Computed values

Formula & Case & Functional & Remark & Result \\
\hline
clean Cu(100) & ordered monolayer of the phosphonic acid C10H6F17O3P (R-PO(OH)2 → RPO3H* + ½ H2, R = 1H,1H,2H,2H-perfluorodecyl), areal density 2.25 nm⁻², 1-molecule supercell & BEEF-vdW on rev-vdW-DF2 geometries & this kind of calculation missed its lab check; such changes were mostly too negative & change in work function on coating -0.46 eV \\
wurtzite AlN with Ca on 16.7% of the cation sites and Sn on 16.7% of the cation sites & stress-free, one quasi-random Al32Ca8Sn8N48 cell & r²SCAN+rVV10 & not checked against measurements & lattice constant a 3.275 Å; lattice constant c 5.222 Å \\